Compound, System, Theory, Remark, Result
wurtzite CdS (P63mc) with Br on 6.25% of the S sites (1.2×10²¹ cm⁻³), "periodic array of neutral dopants, at the undoped r2SCAN+rVV10 lattice, no spin-orbit coupling", TASK on r2SCAN geometries, not checked against measurements, EF − EC (undoped host with the same number of electrons in jellium) 1.227 eV
"Te-substituted GaP (F-43m, 1.56% Te occupancy on the P site, 3.9×10²⁰ cm⁻³)", "regularly spaced neutral dopants, constrained to the pristine r2SCAN cell, no SO coupling", LAK on r2SCAN geometries, not checked against measurements, rigid-band Fermi level above the CBM of the pristine host at the same electron density 0.138 eV; rigid-band density of states at the Fermi level of the undoped host at the same electron concentration 4.5e+21 per eV per cm³
"In:CdS in the wurtzite (P6₃mc) structure at [In] = 2.8×10²⁰ cm⁻³, i.e. 1.39% of the Cd sites", "periodic doping, neutral charge state, lattice vectors held at pristine r2SCAN+rVV10 values, SOC off", TASK on r2SCAN geometries, not checked against measurements, penetration of the Fermi level into the conduction band 0.524 eV
"Se-substituted AlAs (F-43m, 1.56% Se occupancy on the As site, 3.4×10²⁰ cm⁻³)", "regularly spaced neutral dopants, constrained to the pristine r2SCAN cell, no SO coupling", HSE06 on r2SCAN geometries, not checked against measurements, EF − EC (undoped host with the same number of electrons in jellium) 0.228 eV
"I-doped In₂O₃ (Ia-3, 9.5×10²⁰ cm⁻³, 2.08% of O sites substituted)", "regularly spaced neutral dopants, constrained to the pristine r2SCAN cell, no SO coupling", HSE06 on r2SCAN geometries, not checked against measurements, rigid-band Fermi level above the CBM of the pristine host at the same electron density 1.201 eV; rigid-band density of states at the Fermi level of the undoped host at the same electron concentration 1.5e+21 per eV per cm³
GaAlAs₂ (space group P-4m2) in which Se replaces 1.56% of the As atoms (3.4×10²⁰ cm⁻³), "long-range-ordered alloy, regularly spaced neutral dopants, constrained to the pristine r2SCAN cell, no SO coupling", DFT (r2SCAN), not checked against measurements; the sampled k-points may miss some valleys, penetration of the Fermi level into the conduction band 0.352 eV
cubic SrTiO₃ (Pm-3m) doped with Sb on 12.5% of the Ti sites (2.1×10²¹ cm⁻³), "regularly spaced neutral dopants, constrained to the pristine r2SCAN cell, no SO coupling", LAK on r2SCAN geometries, not checked against measurements; forms that distort the whole host were lower, EF − EC (undoped host with the same number of electrons in jellium) 0.221 eV
cubic SrTiO₃ (Pm-3m) doped with F on 2.08% of the O sites (1.0×10²¹ cm⁻³), "regularly spaced neutral dopants, constrained to the pristine r2SCAN cell, no SO coupling", HSE06 on r2SCAN geometries, not checked against measurements; forms that distort the whole host were lower, EF − EC (undoped host with the same number of electrons in jellium) 0.178 eV
"S-substituted AlAs (F-43m, 3.12% S occupancy on the As site, 6.8×10²⁰ cm⁻³)", "regularly spaced neutral dopants, constrained to the pristine r2SCAN cell, no SO coupling", TASK on r2SCAN geometries, not checked against measurements, penetration of the Fermi level into the conduction band 0.347 eV
cubic ZnS (F-43m) doped with Al on 6.25% of the Zn sites (1.6×10²¹ cm⁻³), "regularly spaced neutral dopants, constrained to the pristine r2SCAN cell, no SO coupling", LAK on r2SCAN geometries, not checked against measurements, rigid-band Fermi level above the CBM of the pristine host at the same electron density 1.079 eV; rigid-band density of states at the Fermi level of the undoped host at the same electron concentration 8.2e+21 per eV per cm³
"2H-WSe₂:Cl (P63/mmc, [Cl] = 6.7×10²⁰ cm⁻³, 2.08% of Se sites)", "layered bulk, periodic dopants (q = 0), undoped r2SCAN+rVV10 cell, w/o SOC", TASK on r2SCAN+rVV10 geometries, not checked against measurements; the sampled k-points may miss some valleys, EF − EC (undoped host with the same number of electrons in jellium) 0.131 eV